Formula	Symmetry	Case	Method	Remark	Result
HfSiO4	I41/amd	Si on Hf's site next to interstitial H, in its lowest form at each charge	DD-r²SCAN	the supercell may bias an open shell's anisotropy; not checked against measurements	rate of change of the formation energy with equibiaxial tensile strain in (001), charge +2, Fermi level at the top of the valence band 262 meV/%; dE_f/dε for uniaxial stress ∥ [100] (ε > 0 in tension, q = +2, EF = E_VBM, min. over orientations) 50 meV/%; maximum strain derivative of the defect formation energy over orientations, uniaxial tension along [100], charge state +2, Fermi level at the VBM 198 meV/%
bixbyite In2O3	-	Mg-vacancy pair (Mg_In–V_In), ground-state structure at each charge state q	HSE	the supercell may bias an open shell's anisotropy; not checked against measurements	lowest (most negative or least positive) strain derivative of the formation energy among defect orientations, (001) biaxial tension, q = 0 -40 meV/%; (dE_f/dε_∥)_max over orientations, (001) biaxial strain, tension positive, q = 0 32 meV/%; strain sensitivity of the defect formation energy under [110] uniaxial tensile stress, signed minimum over orientations (q = 0) -49 meV/%; rate of change of the formation energy with uniaxial-stress tensile strain along [110], q = 0, highest value over orientations 22 meV/%